double perovskite YBa2SbO6 | DFT-r2SCAN | O rms vibrational amplitude per axis at 0 K: 6.3 pm | O rms vibrational amplitude per axis at 300 K: 10.3 pm | Y rms vibrational amplitude per axis at 0 K: 3.2 pm | Y rms vibrational amplitude per axis at 300 K: 5.7 pm | Sb rms vibrational amplitude per axis at 0 K: 2.7 pm | Sb rms vibrational amplitude per axis at 300 K: 4.9 pm
monoclinic ordered Zr0.5Ti0.5O2 [P2/c] | DFT-r2SCAN | O rms vibrational amplitude per axis at 0 K: 5.3 pm | O rms vibrational amplitude per axis at 300 K: 7.1 pm | Ti rms vibrational amplitude per axis at 0 K: 3.7 pm | Ti rms vibrational amplitude per axis at 300 K: 5.7 pm | Zr rms vibrational amplitude per axis at 0 K: 3.3 pm | Zr rms vibrational amplitude per axis at 300 K: 5.8 pm
stannite SnBeCu2S4 | DFT-r2SCAN | Be rms vibrational amplitude per axis at 0 K: 7.0 pm | Be rms vibrational amplitude per axis at 300 K: 9.8 pm | S rms vibrational amplitude per axis at 0 K: 4.9 pm | S rms vibrational amplitude per axis at 300 K: 8.8 pm | Cu rms vibrational amplitude per axis at 0 K: 5.2 pm | Cu rms vibrational amplitude per axis at 300 K: 11.7 pm
tetragonal GaMg2CuSe4 [I-42m] | DFT-r2SCAN | Se rms vibrational amplitude per axis at 0 K: 4.4 pm | Se rms vibrational amplitude per axis at 300 K: 10.4 pm
ZnTa2O6 [P42/mnm] | DFT-r2SCAN | O rms vibrational amplitude per axis at 0 K: 5.4 pm | O rms vibrational amplitude per axis at 300 K: 7.5 pm | Zn rms vibrational amplitude per axis at 0 K: 4.3 pm | Zn rms vibrational amplitude per axis at 300 K: 8.3 pm | Ta rms vibrational amplitude per axis at 0 K: 2.8 pm | Ta rms vibrational amplitude per axis at 300 K: 6.4 pm
wurtzite zinc sulphide | DFT-r2SCAN | S rms vibrational amplitude per axis at 0 K: 4.9 pm | S rms vibrational amplitude per axis at 300 K: 9.1 pm | Zn rms vibrational amplitude per axis at 0 K: 4.7 pm | Zn rms vibrational amplitude per axis at 300 K: 10.3 pm
tetragonal WSc2O6 [P4_2/mnm] | DFT-r2SCAN | O rms vibrational amplitude per axis at 0 K: 5.4 pm | O rms vibrational amplitude per axis at 300 K: 7.5 pm | Sc rms vibrational amplitude per axis at 0 K: 4.1 pm | Sc rms vibrational amplitude per axis at 300 K: 6.8 pm | W rms vibrational amplitude per axis at 0 K: 2.6 pm | W rms vibrational amplitude per axis at 300 K: 5.3 pm
triclinic ordered AgCd0.5Zn1.5GaS4 [P1] | DFT-r2SCAN | Ag rms vibrational amplitude per axis at 0 K: 5.2 pm | Ag rms vibrational amplitude per axis at 300 K: 15.0 pm | Cd rms vibrational amplitude per axis at 0 K: 4.6 pm | Cd rms vibrational amplitude per axis at 300 K: 12.5 pm
beta-calcium tetraborate | DFT-r2SCAN | B rms vibrational amplitude per axis at 0 K: 4.8 pm | B rms vibrational amplitude per axis at 300 K: 5.8 pm | O rms vibrational amplitude per axis at 0 K: 4.8 pm | O rms vibrational amplitude per axis at 300 K: 6.4 pm | Ca rms vibrational amplitude per axis at 0 K: 5.3 pm | Ca rms vibrational amplitude per axis at 300 K: 9.3 pm
2H-molybdenum diselenide | DFT-r2SCAN | Se rms vibrational amplitude per axis at 0 K: 3.7 pm | Se rms vibrational amplitude per axis at 300 K: 7.5 pm | Mo rms vibrational amplitude per axis at 0 K: 3.2 pm | Mo rms vibrational amplitude per axis at 300 K: 6.7 pm
tetragonal CdCuAgSiSe4 [I-4] | DFT-r2SCAN | Ag rms vibrational amplitude per axis at 0 K: 5.5 pm | Ag rms vibrational amplitude per axis at 300 K: 17.5 pm | Cd rms vibrational amplitude per axis at 0 K: 4.8 pm | Cd rms vibrational amplitude per axis at 300 K: 14.2 pm
MgCdO2 [R-3m] | DFT-r2SCAN | O rms vibrational amplitude per axis at 0 K: 5.5 pm | O rms vibrational amplitude per axis at 300 K: 7.5 pm | Mg rms vibrational amplitude per axis at 0 K: 5.0 pm | Mg rms vibrational amplitude per axis at 300 K: 7.3 pm | Cd rms vibrational amplitude per axis at 0 K: 3.5 pm | Cd rms vibrational amplitude per axis at 300 K: 7.0 pm
monoclinic InMgF5 [C2/c] | DFT-r2SCAN | F rms vibrational amplitude per axis at 0 K: 6.6 pm | F rms vibrational amplitude per axis at 300 K: 11.9 pm | Mg rms vibrational amplitude per axis at 0 K: 4.9 pm | Mg rms vibrational amplitude per axis at 300 K: 7.8 pm | In rms vibrational amplitude per axis at 0 K: 3.4 pm | In rms vibrational amplitude per axis at 300 K: 7.4 pm
monoclinic CdAg2SiTeS3 [Cm] | DFT-r2SCAN | Si rms vibrational amplitude per axis at 0 K: 5.0 pm | Si rms vibrational amplitude per axis at 300 K: 10.4 pm | S rms vibrational amplitude per axis at 0 K: 5.5 pm | S rms vibrational amplitude per axis at 300 K: 12.6 pm | Ag rms vibrational amplitude per axis at 0 K: 5.7 pm | Ag rms vibrational amplitude per axis at 300 K: 18.8 pm
rhombohedral SmNa2RbI6 [R3] | DFT-r2SCAN | Sm rms vibrational amplitude per axis at 0 K: 4.4 pm | Sm rms vibrational amplitude per axis at 300 K: 16.7 pm
rhombohedral NbSr3LiO6 [R-3c] | DFT-r2SCAN | Nb rms vibrational amplitude per axis at 0 K: 3.4 pm | Nb rms vibrational amplitude per axis at 300 K: 6.8 pm
Fr2PdCl6 [Fm-3m] | DFT-r2SCAN | Cl rms vibrational amplitude per axis at 0 K: 6.1 pm | Cl rms vibrational amplitude per axis at 300 K: 15.1 pm | Pd rms vibrational amplitude per axis at 0 K: 4.0 pm | Pd rms vibrational amplitude per axis at 300 K: 12.5 pm | Fr rms vibrational amplitude per axis at 0 K: 4.2 pm | Fr rms vibrational amplitude per axis at 300 K: 14.8 pm
scheelite-type CaMoO4 [I41/a] | DFT-r2SCAN | O rms vibrational amplitude per axis at 0 K: 6.0 pm | O rms vibrational amplitude per axis at 300 K: 9.7 pm | Ca rms vibrational amplitude per axis at 0 K: 4.8 pm | Ca rms vibrational amplitude per axis at 300 K: 8.4 pm | Mo rms vibrational amplitude per axis at 0 K: 3.5 pm | Mo rms vibrational amplitude per axis at 300 K: 7.5 pm
triclinic ordered Hf0.25Zr0.75O2 [P1] | DFT-r2SCAN | O rms vibrational amplitude per axis at 0 K: 5.3 pm | O rms vibrational amplitude per axis at 300 K: 7.1 pm | Zr rms vibrational amplitude per axis at 0 K: 3.2 pm | Zr rms vibrational amplitude per axis at 300 K: 5.7 pm | Hf rms vibrational amplitude per axis at 0 K: 2.7 pm | Hf rms vibrational amplitude per axis at 300 K: 5.5 pm
orthorhombic GaCdON [Pca2_1] | DFT-r2SCAN | Cd rms vibrational amplitude per axis at 0 K: 3.9 pm | Cd rms vibrational amplitude per axis at 300 K: 9.1 pm
Cs2PdI2Cl4 [I4/mmm] | DFT-r2SCAN | Cs rms vibrational amplitude per axis at 0 K: 5.3 pm | Cs rms vibrational amplitude per axis at 300 K: 16.8 pm
orthorhombic SnZnAsP [I2_12_12_1] | DFT-r2SCAN | P rms vibrational amplitude per axis at 0 K: 4.9 pm | P rms vibrational amplitude per axis at 300 K: 9.0 pm | Zn rms vibrational amplitude per axis at 0 K: 4.8 pm | Zn rms vibrational amplitude per axis at 300 K: 10.5 pm | As rms vibrational amplitude per axis at 0 K: 4.1 pm | As rms vibrational amplitude per axis at 300 K: 9.1 pm
monoclinic copper germanium sulfide | DFT-r2SCAN | S rms vibrational amplitude per axis at 0 K: 5.0 pm | S rms vibrational amplitude per axis at 300 K: 9.1 pm | Cu rms vibrational amplitude per axis at 0 K: 5.2 pm | Cu rms vibrational amplitude per axis at 300 K: 11.9 pm | Ge rms vibrational amplitude per axis at 0 K: 4.1 pm | Ge rms vibrational amplitude per axis at 300 K: 8.6 pm
monoclinic Na3InP2O8 [C2/m] | DFT-r2SCAN | O rms vibrational amplitude per axis at 0 K: 6.0 pm | O rms vibrational amplitude per axis at 300 K: 9.9 pm | Na rms vibrational amplitude per axis at 0 K: 6.8 pm | Na rms vibrational amplitude per axis at 300 K: 12.5 pm | P rms vibrational amplitude per axis at 0 K: 4.0 pm | P rms vibrational amplitude per axis at 300 K: 6.9 pm
triclinic Nb2Se9 [P-1] | DFT-r2SCAN | Se rms vibrational amplitude per axis at 0 K: 4.7 pm | Se rms vibrational amplitude per axis at 300 K: 13.6 pm | Nb rms vibrational amplitude per axis at 0 K: 3.6 pm | Nb rms vibrational amplitude per axis at 300 K: 10.7 pm
half-Heusler NiScSb | DFT-r2SCAN | Sc rms vibrational amplitude per axis at 0 K: 4.3 pm | Sc rms vibrational amplitude per axis at 300 K: 7.0 pm | Ni rms vibrational amplitude per axis at 0 K: 4.1 pm | Ni rms vibrational amplitude per axis at 300 K: 7.2 pm | Sb rms vibrational amplitude per axis at 0 K: 3.3 pm | Sb rms vibrational amplitude per axis at 300 K: 6.4 pm
tetragonal CaSrSb [I4/mmm] | DFT-r2SCAN | Ca rms vibrational amplitude per axis at 0 K: 5.5 pm | Ca rms vibrational amplitude per axis at 300 K: 10.9 pm | Sr rms vibrational amplitude per axis at 0 K: 4.7 pm | Sr rms vibrational amplitude per axis at 300 K: 11.0 pm | Sb rms vibrational amplitude per axis at 0 K: 4.0 pm | Sb rms vibrational amplitude per axis at 300 K: 9.8 pm